monoclinic zirconia, complex formed by calcium on the zirconium site and tantalum on the zirconium site, charge 0, spin 1/2, about C1 symmetry, nucleus: O with 2 Zr at 2.01 Å and 1 Ca at 2.31 Å, 2.89 Å from the atom with the most spin
functional: HSE06
remark: this charge is never the stable one
¹⁷O hyperfine coupling (Axx + Ayy + Azz)/3: -3.11 MHz
uniaxial hyperfine constant b of the oxygen-17 nucleus (A∥ = a + 2b): -3.81 MHz
e²qQ/h for ¹⁷O: 1.33 MHz
ηQ: 0.16
net unpaired spin inside the atomic Voronoi polyhedron: 0.020 electrons
s-orbital spin population in the atom's PAW sphere: 0.001 electrons

Sr-doped monoclinic HfO₂ (P21/c) with Sr on 6.25% of cation sites and charge-compensating vacancies on 3.12% of O sites, in-plane cell vectors of the polar phase's (111) plane scaled by +2% biaxial strain, own orientation of lowest energy, one special quasi-random Hf₃₀Sr₂O₆₂ cell
functional: PBEsol
remark: not checked against measurements; the polar phase is strongly distorted
ΔE vs. polar Pca21 film: 13.4 meV per formula unit

clean (101̄0) surface of β-Si₃N₄, surface N atom (bonded to 3 Si; 2.0 Å below the adsorbate-free surface's top heavy atom; N-Si 1.74 to 1.78 Å; one of 2 alike) beside reacted InMe3 (split into CH3In (on N) and 2 × CH3 (on Si)), θ = 0.76 nm⁻²
functional: r2SCAN ΔSCF on r2SCAN+rVV10 geometries
remark: its lab check passed, but had no case like this; other products may be lower
N 1s binding energy (referenced to the vacuum level of the adsorbate-free surface, calibrated to one measured line): 403.39 eV
N 1s chemical shift referenced to the substrate's own N 1s line: -0.12 eV
N 1s core-level shift excluding final-state screening, relative to the same line of the substrate: 0.04 eV
final-state component of the N 1s CLS (referenced to the substrate line): -0.16 eV

CHC* → CH* + C* on θ-CuAl₂(101) (Al/Cu termination)
functional: RPBE//rev-vdW-DF2
remark: the saddle has no imaginary mode on a rigid slab; the surface itself rearranges
Ea from the adsorbed reactant: 1.16 eV

antipolar Pbca-Hf₀.₇₅Zr₀.₂₅O₂ with 6.25% of the host cations replaced by germanium, zero pressure, one Hf₂₃Zr₇Ge₂O₆₄ SQS
functional: LDA
remark: not checked against measurements
energy above the polar orthorhombic phase (Pca2_1): -0.8 meV per formula unit

Y_i in amorphous Cu₅₀Zr₅₀, largest-void insertion with ionic relaxation, mean of the per-site values
functional: RPBE on r2SCAN geometries
remark: not checked against measurements; a learned potential made the glass; some hops end in hardly any well
E_sol at the TS of the minimum-barrier hop (vs. bulk Y): 2.27 eV

perovskite (BaZrO₃)_8 cell with Y occupying 2 of the Ba positions and 1 more left vacant, lowest-energy arrangement found, fully relaxed cell, space group Pmm2, pseudocubic a ≤ b ≤ c
functional: r2SCAN+rVV10
remark: this method missed its lab check; the cell is polar, so this may be a frozen ferroelectric's response
soft-mode wavenumber along a: 232 cm^-1
soft-mode frequency along the b axis: 237 cm^-1
c-axis soft-mode frequency: 204 cm^-1
ratio of the soft-mode dielectric strength to the ionic permittivity along a: 0.24
soft-mode fraction of the ionic dielectric constant along b: 0.29
fractional soft-mode contribution to ε_ion along c: 0.26

GaAs(110) surface terminated by one OH per top-layer Ga and one H per top-layer As, reaction O-H* + Si2Cl6 → O-Si(SiCl3)Cl2* + HCl (first ligand exchange; SiCl3 = trichlorosilyl), in-plane supercell area 1.35 nm²
functional: transition-state theory on rev-vdW-DF2//r2SCAN+rVV10
remark: r2SCAN+rVV10 missed its lab check on barriers; a lower path may exist
log10(rate/s⁻¹) per free site from the gas at 1 Torr, 100 °C: 3.0
log10(rate/s⁻¹) per free site from the gas at 1 Torr, 200 °C: 2.1
log10(rate/s⁻¹) per free site from the gas at 1 Torr, 300 °C: 1.6
log10(rate/s⁻¹) per free site from the gas at 1 Torr, 400 °C: 1.2

pristine Ru(0001) slab, band of the antisymmetric deformation of CH3 bonded to three Ru (2 modes per cell) at the reacting site after the step SiMe3* → SiMe2* + Me* (earlier: SiMe3(NMe2) dissociates at its bond to NMe2), 1.0 nm² per periodic cell
functional: PBEsol
remark: not checked against measurements; the product may have lower forms
IR intensity per cell with the field normal to the surface: 0.1 km/mol

zinc-blende GaP [F-43m], Cd on Ga's site next to a vacancy of Ga, charge -2, atom: Cd with 4 P at 2.50 to 2.76 Å, part of the defect
functional: HSE06 ΔSCF on r2SCAN geometries
remark: such values missed their lab check, which had only other elements; one k-point can split like atoms by about 0.3 eV
Cd 3d binding energy minus that of cadmium substituting for gallium in charge state -1: 0.15 eV

zinc diffusing along a symmetric Σ3 (111)[11̄0] tilt grain boundary in BCC molybdenum
functional: r2SCAN
remark: this method missed its lab check
Em of the Zn–vacancy complex on Mo sites, ∥ [11̄0]: 1.53 eV
Em of the Zn–vacancy complex on Mo sites, ∥ [112̄]: 1.53 eV
Zn interstitial(cy) migration barrier along [11̄0]: 1.59 eV
Zn interstitial(cy) migration barrier along [112̄]: 1.59 eV

an O vacancy with added 2 H near the interface of La-doped HfO2/SiO2 on Si(001), 0.2 Å into the amorphous HfO2 from interface 2, the first interface of SiO2 with HfO2
functional: HISS
remark: one site in one model; one charge is only metastable; the passivant doesn't stay bonded at the defect; its depth differs with its charge; the same calculation in HSE06 missed its lab check
ε(+4/+3) − E_VBM, Si: 1.84 eV
ε(+3/+2) − E_VBM, Si: -0.86 eV

elementary step SiCl₂OCH₃* → SiClOCH₃* + Cl* on the Si-terminated (210) surface of HfSi (cell with b < c < a)
functional: RPBE//rev-vdW-DF2
Ea from the adsorbed reactant: 0.04 eV

the reaction Si(CH3)3(N(C(CH3)(NCH3))(CH3))* → Me-amd* + Si(CH3)3* on Co(0001), Me-amd: N,N'-dimethylacetamidinate
functional: r2SCAN+rVV10//rev-vdW-DF2
remark: not checked against measurements
reaction energy with each species adsorbed separately: -0.67 eV

Si(CH₂CH₃)(CH₃)₃ + Zn(C₂H₅)₂ → Si(CH₂CH₃)₂(CH₃)₂ + Zn(C₂H₅)(CH₃) (gas-phase ligand exchange)
functional: r2SCAN-D4//ωB97X-D3(BJ)
remark: not checked against measurements
enthalpy barrier at 298 K with respect to the free reactants on the singlet potential energy surface: 190.3 kJ mol⁻¹

one Sr atom on suspended single-layer 1H-MoTe₂ containing one Mo vacancy
functional: r2SCAN+rVV10
remark: not checked against measurements; a trap on the path costs more to leave; leaving the opening costs more
trans-sheet penetration energy barrier measured from the as-landed position: 1.24 eV

amorphous In-Ga-Zn oxide (In:Ga:Zn = 2:3:1), O atom (neighbours Ga at 1.84 Å (which has 5 O), Zn at 1.97 Å (4 O), In at 2.06 Å (5 O)), defect-free, quenched sample 8, 1 eV broadening, energy scale calibrated to ZnO's measured peak
functional: r2SCAN with a full core hole
remark: such values missed their lab check; a learned potential made the glass
O K-edge absorption onset at a cross section of 0.25 Mb: 531.99 eV
intensity-weighted mean energy of the O K-edge absorption (528–548 eV): 538.67 eV
energy of the 1st of 3 peaks in the oxygen K-edge X-ray absorption spectrum: 534.4 eV
O K-edge absorption peak energy (2nd of 3 peaks): 542.3 eV
photon energy at the 3rd of 3 O K-edge absorption maxima: 545.8 eV

gas-phase protolysis Co(EtCp)2 + HCl → Co(EtCp)Cl + EtCpH, EtCpH: 1-ethylcyclopentadiene
functional: PBE0-D3(BJ)//ωB97X-D3(BJ)
remark: the same calculation in ωB97M-V missed its lab check on activation energies; DFT didn't confirm the whole path
transition-state enthalpy at 298 K relative to the separated reactants, doublet path, step 2 of 2: 66.8 kJ mol⁻¹

Cu-doped Ti(0001) (one substitutional dopant, site 2.2 Å below the surface)
functional: RPBE on rescaled rev-vdW-DF2 geometries
remark: the same calculation in rev-vdW-DF2 missed its lab check on pure metals; magnetic, but relaxed without spin
ΔE_sub (Cu from Cu(s), Ti to Ti(s)): 0.27 eV
seg. energy (ref. like site at depth 4.5 Å, negative favors this site): 0.18 eV

AlN(101̄0) surface with each top-layer Al capped by one NH₂ and each top-layer N by one H, band of the rock of CH3 bonded to Si (mixed with the antisymmetric Si-C stretch of CH3 bonded to Si; the 3rd highest in wavenumber of 3 such; one mode per cell) at the reacting site after the step N-H* + SiMe3(NMe2) → N-SiMe3* + HNMe2, 0.9 nm² per periodic cell
functional: PBEsol
remark: the product may have lower forms
harmonic frequency ω: 636 cm^-1

the gas-phase protolysis ScBr3 + CH3C(O)OH → Sc(CH3C(O)O)Br2 + HBr
functional: ωB97M-V//ωB97X-D3(BJ)
remark: this method missed its lab check on transition metals' reaction enthalpies
enthalpy of reaction at 298 K: -71.6 kJ mol⁻¹
ΔrG(100 °C, 1 bar): -62.0 kJ mol⁻¹
ΔrG(200 °C, 1 bar): -59.5 kJ mol⁻¹
ΔrG(300 °C, 1 bar): -57.1 kJ mol⁻¹
ΔrG(400 °C, 1 bar): -54.8 kJ mol⁻¹

bare m-HfO₂(1̄11) surface, ordered monolayer of the carboxylic acid C12H25NO2 (R-COOH → RCOO* + H*, R = 11-aminoundecyl, H* on a surface anion), molecules packed at 2.29 per nm², 1 to a cell
functional: rev-vdW-DF2
gauche defect count of the molecular tails: 0 per cell
average number of bonds to the surface: 2 per molecule
average O–Hf bond length (molecule–surface): 2.21 Å

amorphous In-Ga-Zn oxide (In:Ga:Zn = 4:1:1), O atom (neighbours Ga at 1.94 Å (which has 5 O), In at 2.11 Å (5 O), In at 2.13 Å (5 O)), defect-free, quenched sample 5, 1 eV broadening, energy scale calibrated to ZnO's measured peak
functional: r2SCAN with half a core hole
remark: such values missed their lab check; a learned potential made the glass
O K-edge absorption onset at a cross section of 0.25 Mb: 530.83 eV
intensity-weighted mean energy of the O K-edge absorption (528–548 eV): 538.66 eV
energy of the 1st of 4 peaks in the oxygen K-edge X-ray absorption spectrum: 534.1 eV
O K-edge absorption peak energy (2nd of 4 peaks): 539.0 eV
photon energy at the 3rd of 4 O K-edge absorption maxima: 540.9 eV
oxygen K-edge absorption peak energy (4th of 4 peaks): 545.0 eV

Sr-substituted Pbca Hf₀.₂₅Zr₀.₇₅O₂ (antipolar orthorhombic), Sr/(all cations) = 6.25%, compensating O vacancy site fraction = 3.12%, zero pressure, one Zr₂₃Hf₇Sr₂O₆₂ SQS
functional: HSE06 on r2SCAN+rVV10 geometries
remark: not checked against measurements
energy above the polar orthorhombic phase (Pca2_1): -15.5 meV per formula unit

pristine p(2×2)-reconstructed Si(100) with buckled dimers, C atom (in C5H5; bonded to H and 2 C; C-C 1.36 to 1.47 Å; one of 2 alike) of the adsorbed product of the step MgCp2 → Mg(C5H5)* + C5H5*, θ = 0.85 nm⁻²
functional: HSE06 ΔSCF on r2SCAN+rVV10 geometries
remark: its lab check passed, but had no case like this; the product may have lower forms; less sure, as electrons probably drifted into a level that the hole pulls down
C 1s binding energy (referenced to the vacuum level of the adsorbate-free surface, calibrated to one measured line): 289.72 eV

hydrogen at an interstitial site near the junction of orthorhombic-phase HfO₂(100) and amorphous SiO₂, 6.4 Å into the amorphous SiO2 from interface 1, bonded to 1 O at charge +1, bonded to 1 Si at charge -1, Fermi level at the VBM of orthorhombic HfO2, against H2 molecules
functional: HISS
remark: one site in one model; the H stays a proton, with its electrons on the stack's own atoms; not checked against measurements
E_form(q = 0): 2.38 eV

thermal ALD of Cu on Cu(111) from Cu(hfac)(cod), then HI, then H2, doses: 10 Pa for 2 s then 100 Pa for 10 s then 100 Pa for 10 s, with 5 s purges, cod: 1,5-cyclooctadiene, hfac: hexafluoroacetylacetonate
functional: a mean-field microkinetic model on optB88-vdW//rev-vdW-DF2 (worse than guessing on published processes)
remark: this model missed its lab check; the precursor already loosens a ligand as it lands; the model has no sink for the precursor's carbon, so any that stays limits growth; the window has gaps
onset temperature of the ALD window in a scan from 50 to 400 °C: 100 °C

oxygen at an interstitial site near the junction of orthorhombic-phase Hf₀.₅Zr₀.₅O₂(100) and amorphous SiO₂, 0.5 Å deep in a-SiO₂ from interface 2, 1 O + 1 Zr bonded in charge state 0, 1 Hf + 1 Si + 1 Zr bonded in charge state -2
functional: HSE06
remark: one site in one model; a metastable level; the defect moves or rebonds away from this site; this method missed its lab check
trap energy above the o-Hf₀.₅Zr₀.₅O₂ valence band maximum, 0/-1 transition: 1.72 eV
EC − ε(0/-1) for orthorhombic Hf₀.₅Zr₀.₅O₂: 3.85 eV
Et − Ev (0/-1), a-SiO₂: 2.18 eV
CTL (0/-1) depth below the a-SiO₂ CBM: 5.29 eV
trap energy above the o-Hf₀.₅Zr₀.₅O₂ valence band maximum, -1/-2 transition: 1.61 eV
EC − ε(-1/-2) for orthorhombic Hf₀.₅Zr₀.₅O₂: 3.95 eV

reaction AlH3(N(CH3)3)* → AlH2(N(CH3)3)* + H* on Al-terminated γ-TiAl(110) precovered with 7.3 Br per nm², slab cell with a surface area of 1.37 nm²
functional: optB88-vdW//rev-vdW-DF2
remark: the same calculation in rev-vdW-DF2 missed its lab check on clean surfaces' barriers; the layer has a lower arrangement that the search missed; the surface itself rearranges; counts from the reactant's rearranged layer; the top may be too high, as its layer is in a higher form than the reactant's; may include a further rebuilding of the surface; it binds differently on the clean surface
change in apparent activation energy relative to the clean surface, both measured from the gas phase: -0.15 eV

interstitial H near the interface of SiO2 on the polar faces of GaN, 1.8 Å into the amorphous SiO2 from interface 1, the Ga face, (0001), of GaN against SiO2, bonded to 1 O at charge +1, bonded to 1 Si at charge -1, Fermi level at the VBM of GaN, against H2 molecules
functional: r2SCAN
remark: one site in one model; its depth differs with its charge; not checked against measurements
E_form(q = +1): -1.19 eV

one Zr adatom at the triangular-microfaceted B step of the Hf(0001) surface
functional: PBEsol
remark: the same calculation in r2SCAN+rVV10 missed its lab check on metal adatoms
E_ads(step foot) relative to the gas-phase atom (negative = exothermic): -6.607 eV

Mn substituting for Al at the coincidence interface of RuAl(110) with Si-terminated 3C-SiC(111), substituting on the most open Al site, one solute atom per 1.64 nm², matched at 13:20 surface cells, rotated by 16.1°, SiC strained by 0.8% and -1.3%
functional: r2SCAN
remark: not checked against measurements; an idealized interface, with no sites tried inside the SiC
segregation energy relative to a substitutional site in bulk RuAl (negative = favorable segregation): 0.12 eV